DFT results

Within ωB97M-V/SMD//B3LYP-D4 with 12 explicit outer waters, the aqueous equilibrium [PO3(OH)]²⁻ ⇌ [PO4]³⁻ + H⁺ (remark: this method missed its lab check; the method's mean absolute error on like measurements is 1.6 log units) is found to have an acid ionization constant (pK_a) at 25 °C of 10.7 and a ΔrG⦵(25 °C) of 61.3 kJ/mol.

the aqueous-phase deprotonation step [WO2Cl2(H2O)2] → [WO2Cl2(OH)(H2O)]⁻ + H⁺ was studied in r2SCAN-D4/SMD//B3LYP-D4 with no outer waters and a literature proton hydration energy (remark: the same calculation in ωB97M-V/SMD missed its lab check; the method's mean absolute error on like measurements is 4.0 log units), where its acid ionization constant (pK_a) at 25 °C equals -3.1.

Within r2SCAN-D4/SMD//B3LYP-D4 with no outer waters and a literature proton hydration energy, the aqueous equilibrium [Ge(C2H4NO2)(OH)4]⁻ + H2O ⇌ [Ge(C2H4NO2)(OH)5]²⁻ + H⁺ (ligand, in any protonation state: glycinate) (remark: the same calculation in ωB97M-V/SMD missed its lab check; the method's mean absolute error on like measurements is 4.0 log units) is found to have an acid ionization constant (pK_a) at 25 °C of 19.0.

the dissociation of aqueous [Ru(C2H3O2)(H2O)5]²⁺ into [Ru(C2H3O2)(OH)(H2O)4]⁺ and H⁺ (ligand, in any protonation state: acetate) was studied in PBE0-D3(BJ)/SMD//B3LYP-D4 with no outer waters and a literature proton hydration energy (remark: the same calculation in ωB97M-V/SMD missed its lab check; the method's mean absolute error on like measurements is 4.1 log units; a structure keeps a stray imaginary mode), where its acid ionization constant (pK_a) at 25 °C equals -1.7.

Within ωB97M-V/SMD//B3LYP-D4 with 12 explicit outer waters plus a DLPNO-CCSD(T) correction found without them, the formation of [Si(C2O4)(OH)3]⁻ from aqueous [Si(C2HO4)(OH)3(H2O)] with release of H2O and H⁺ (ligand, in any protonation state: oxalate) (remark: the same calculation in ωB97M-V/SMD missed its lab check; the method's mean absolute error on like measurements is 1.9 log units) is found to have an acid ionization constant (pK_a) at 25 °C of -2.7.

Within r2SCAN-D4/SMD//B3LYP-D4 with 12 explicit outer waters, the ionization equilibrium [Co(C2H3O2)(H2O)5]⁺ ⇌ H⁺ + [Co(C2H3O2)(OH)(H2O)4] in aqueous media (ligand, in any protonation state: acetate) (remark: the same calculation in ωB97M-V/SMD missed its lab check; the method's mean absolute error on like measurements is 2.6 log units) is found to have an acid ionization constant (pK_a) at 25 °C of 5.7.

the ionization equilibrium [Cu(C2H3N3)(H2O)2]⁺ ⇌ H⁺ + [Cu(C2H3N3)(OH)] + H2O in aqueous media (ligand, in any protonation state: 1,2,4-triazole) was studied in LC-ωPBE-D3(BJ)/SMD//B3LYP-D4 with no outer waters and a literature proton hydration energy (remark: the same calculation in ωB97M-V/SMD missed its lab check; the method's mean absolute error on like measurements is 4.1 log units), where its acid ionization constant (pK_a) at 25 °C equals 7.6.

the ionization equilibrium [Sb(OH)2(H2O)2]⁺ ⇌ H⁺ + [Sb(OH)3] + H2O in aqueous media was studied in DLPNO-CCSD(T)/CBS//B3LYP-D4 plus ωB97M-V/SMD solvation with no outer waters and a literature proton hydration energy (remark: the same calculation in ωB97M-V/SMD missed its lab check; the method's mean absolute error on like measurements is 4.4 log units), where its acid ionization constant (pK_a) at 25 °C equals -5.2.

the ionization equilibrium [Te(OH)3(H2O)2]⁺ ⇌ H⁺ + [TeO(OH)2(H2O)2] in aqueous media was studied in ωB97M-V/SMD//B3LYP-D4 with 12 explicit outer waters (remark: this method missed its lab check; the method's mean absolute error on like measurements is 1.6 log units), where its acid ionization constant (pK_a) at 25 °C equals 1.7 and its ΔrG⦵(25 °C) equals 9.6 kJ/mol.

the reaction [SbCl3(OH)]⁻ + H2O ⇌ [SbCl3(OH)2]²⁻ + H⁺ in aqueous solution was studied in ωB97M-V/SMD//B3LYP-D4 with no outer waters and a literature proton hydration energy (remark: this method missed its lab check; the method's mean absolute error on like measurements is 4.1 log units), where its acid ionization constant (pK_a) at 25 °C equals 7.2 and its ΔrG⦵(25 °C) equals 41.0 kJ/mol.

the aqueous equilibrium [MoF(H2O)5]²⁺ ⇌ [MoF(OH)(H2O)4]⁺ + H⁺ was studied in PBE0-D3(BJ)/SMD//B3LYP-D4 with 12 explicit outer waters (remark: the same calculation in ωB97M-V/SMD missed its lab check; the method's mean absolute error on like measurements is 2.2 log units), where its acid ionization constant (pK_a) at 25 °C equals 5.0.

the ionization equilibrium [Mn(OH)3(H2O)]⁻ ⇌ H⁺ + [Mn(OH)4]²⁻ in water was studied in ωB97M-V/SMD//B3LYP-D4 with no outer waters and a literature proton hydration energy (remark: this method missed its lab check; the method's mean absolute error on like measurements is 4.1 log units), where its acid ionization constant (pK_a) at 25 °C equals 15.1 and its ΔrG⦵(25 °C) equals 86.3 kJ/mol.

the reaction [GeF2(OH)3]⁻ + H2O ⇌ [GeF2(OH)4]²⁻ + H⁺ in aqueous solution was studied in LC-ωPBE-D3(BJ)/SMD//B3LYP-D4 with no outer waters and a literature proton hydration energy (remark: the same calculation in ωB97M-V/SMD missed its lab check; the method's mean absolute error on like measurements is 4.1 log units), where its acid ionization constant (pK_a) at 25 °C equals 20.4.

the aqueous equilibrium [Ga(H2O)6]³⁺ ⇌ [Ga(OH)(H2O)5]²⁺ + H⁺ was studied in LC-ωPBE-D3(BJ)/SMD//B3LYP-D4 with no outer waters and a literature proton hydration energy (remark: the same calculation in ωB97M-V/SMD missed its lab check; the method's mean absolute error on like measurements is 4.1 log units), where its acid ionization constant (pK_a) at 25 °C equals -1.8.

the aqueous equilibrium [Fe(NO3)(H2O)5]²⁺ ⇌ [Fe(NO3)(OH)(H2O)4]⁺ + H⁺ (ligand, in any protonation state: nitrate) was studied in LC-ωPBE-D3(BJ)/SMD//B3LYP-D4 with no outer waters and a literature proton hydration energy (remark: the same calculation in ωB97M-V/SMD missed its lab check; the method's mean absolute error on like measurements is 4.1 log units; a structure keeps a stray imaginary mode), where its acid ionization constant (pK_a) at 25 °C equals -4.1.

the aqueous-phase deprotonation step [VO(OH)2(H2O)2] → [VO(OH)3(H2O)]⁻ + H⁺ was studied in PBE0-D3(BJ)/SMD//B3LYP-D4 with no outer waters and a literature proton hydration energy (remark: the same calculation in ωB97M-V/SMD missed its lab check; the method's mean absolute error on like measurements is 4.1 log units), where its acid ionization constant (pK_a) at 25 °C equals 7.8.

Within r2SCAN-D4/SMD//B3LYP-D4 with 12 explicit outer waters, the aqueous-phase deprotonation step [Pd(OH)4(H2O)2] → [Pd(OH)5(H2O)]⁻ + H⁺ (remark: the same calculation in ωB97M-V/SMD missed its lab check; the method's mean absolute error on like measurements is 2.6 log units) is found to have an acid ionization constant (pK_a) at 25 °C of 3.2.

the aqueous equilibrium [Nb(C4H4O6)(OH)3(H2O)] ⇌ [NbO(C4H4O6)(OH)2]⁻ + H2O + H⁺ (ligand, in any protonation state: L-tartrate) was studied in ωB97M-V/SMD//B3LYP-D4 with 12 explicit outer waters plus a DLPNO-CCSD(T) correction found without them (remark: the same calculation in ωB97M-V/SMD missed its lab check; the method's mean absolute error on like measurements is 1.9 log units), where its acid ionization constant (pK_a) at 25 °C equals 0.2.

the aqueous equilibrium C4H8NO4⁺ ⇌ C4H7NO4 + H⁺ (ligand, in any protonation state: iminodiacetate) was studied in ωB97M-V/SMD//B3LYP-D4 with no outer waters and a literature proton hydration energy (remark: this method missed its lab check; the method's mean absolute error on like measurements is 3.0 log units), where its acid ionization constant (pK_a) at 25 °C equals -0.2 and its ΔrG⦵(25 °C) equals -1.3 kJ/mol.

Within LC-ωPBE-D3(BJ)/SMD//B3LYP-D4 with no outer waters and a literature proton hydration energy, the reaction [Bi(H2O2)(OH)(H2O)4]²⁺ ⇌ [Bi(HO2)(OH)(H2O)3]⁺ + H2O + H⁺ in aqueous solution (ligand, in any protonation state: peroxide) (remark: the same calculation in ωB97M-V/SMD missed its lab check; the method's mean absolute error on like measurements is 4.1 log units) is found to have an acid ionization constant (pK_a) at 25 °C of -1.2.

Within PBE0-D3(BJ)/SMD//B3LYP-D4 with 12 explicit outer waters, the aqueous equilibrium C2H5NO2 ⇌ C2H4NO2⁻ + H⁺ (ligand, in any protonation state: acetohydroxamate) (remark: the method's mean absolute error on like measurements is 1.6 log units) is found to have an acid ionization constant (pK_a) at 25 °C of 6.0.

Within LC-ωPBE-D3(BJ)/SMD//B3LYP-D4 with no outer waters and a literature proton hydration energy, the ionization equilibrium [Pt(OH)3(H2O)]⁻ ⇌ H⁺ + [Pt(OH)4]²⁻ in water (remark: the same calculation in ωB97M-V/SMD missed its lab check; the method's mean absolute error on like measurements is 4.1 log units) is found to have an acid ionization constant (pK_a) at 25 °C of 13.3.

Within r2SCAN-D4/SMD//B3LYP-D4 with no outer waters and a literature proton hydration energy, the formation of [Zn(OH)3(H2O)]⁻ from aqueous [Zn(OH)2(H2O)3] with release of H2O and H⁺ (remark: the same calculation in ωB97M-V/SMD missed its lab check; the method's mean absolute error on like measurements is 4.0 log units) is found to have an acid ionization constant (pK_a) at 25 °C of 10.6.

Within PBE0-D3(BJ)/SMD//B3LYP-D4 with 12 explicit outer waters, the aqueous-phase deprotonation step [MoOCl(OH)2(H2O)2] → [MoOCl(OH)3(H2O)]⁻ + H⁺ (remark: the same calculation in ωB97M-V/SMD missed its lab check; the method's mean absolute error on like measurements is 2.2 log units) is found to have an acid ionization constant (pK_a) at 25 °C of 3.4.

Within PBE0-D3(BJ)/SMD//B3LYP-D4 with 12 explicit outer waters, the aqueous equilibrium [SbCl(OH)2] + H2O ⇌ [SbCl(OH)3]⁻ + H⁺ (remark: the same calculation in ωB97M-V/SMD missed its lab check; the method's mean absolute error on like measurements is 2.2 log units) is found to have an acid ionization constant (pK_a) at 25 °C of 2.1.

Within DLPNO-CCSD(T)/CBS//B3LYP-D4 plus ωB97M-V/SMD solvation with no outer waters and a literature proton hydration energy, the dissociation of aqueous [Ta(OH)3(H2O)3]²⁺ into [Ta(OH)4(H2O)2]⁺ and H⁺ (remark: the same calculation in ωB97M-V/SMD missed its lab check; the method's mean absolute error on like measurements is 4.4 log units) is found to have an acid ionization constant (pK_a) at 25 °C of -7.6.

Within LC-ωPBE-D3(BJ)/SMD//B3LYP-D4 with no outer waters and a literature proton hydration energy, the aqueous-phase deprotonation step [CrO2F(OH)] → [CrO3F]⁻ + H⁺ (remark: the same calculation in ωB97M-V/SMD missed its lab check; the method's mean absolute error on like measurements is 4.1 log units) is found to have an acid ionization constant (pK_a) at 25 °C of -6.0.

Within PBE0-D3(BJ)/SMD//B3LYP-D4 with no outer waters and a literature proton hydration energy, the aqueous equilibrium [LaF5]²⁻ + H2O ⇌ [LaF5(OH)]³⁻ + H⁺ (remark: the same calculation in ωB97M-V/SMD missed its lab check; the method's mean absolute error on like measurements is 4.1 log units) is found to have an acid ionization constant (pK_a) at 25 °C of 23.4.

Within ωB97M-V/SMD//B3LYP-D4 with 12 explicit outer waters, the dissociation of aqueous [Ni(C6H5N3)(H2O)5]²⁺ into [Ni(C6H4N3)(H2O)5]⁺ and H⁺ (ligand, in any protonation state: benzotriazole) (remark: this method missed its lab check; the method's mean absolute error on like measurements is 1.6 log units) is found to have an acid ionization constant (pK_a) at 25 °C of 3.1 and a ΔrG⦵(25 °C) of 17.5 kJ/mol.

the dissociation equilibrium [Pb(C2H3N3)(H2O)5]²⁺ ⇄ H⁺ + [Pb(C2H2N3)(H2O)3]⁺ + 2 H2O in aqueous medium (ligand, in any protonation state: 1,2,4-triazole) was studied in PBE0-D3(BJ)/SMD//B3LYP-D4 with no outer waters and a literature proton hydration energy (remark: the same calculation in ωB97M-V/SMD missed its lab check; the method's mean absolute error on like measurements is 4.1 log units), where its acid ionization constant (pK_a) at 25 °C equals 4.4.

the dissociation of [Ag(NH3)(H2O)3]⁺ into [Ag(NH3)(OH)], 2 H2O and H⁺ in aqueous solution was studied in r2SCAN-D4/SMD//B3LYP-D4 with no outer waters and a literature proton hydration energy (remark: the same calculation in ωB97M-V/SMD missed its lab check; the method's mean absolute error on like measurements is 4.0 log units), where its acid ionization constant (pK_a) at 25 °C equals 7.6.

Within DLPNO-CCSD(T)/CBS//B3LYP-D4 plus ωB97M-V/SMD solvation with no outer waters and a literature proton hydration energy, the ionization equilibrium [Zn(OH)(H2O)5]⁺ ⇌ H⁺ + [Zn(OH)2(H2O)3] + H2O in aqueous media (remark: the same calculation in ωB97M-V/SMD missed its lab check; the method's mean absolute error on like measurements is 4.4 log units) is found to have an acid ionization constant (pK_a) at 25 °C of 7.7.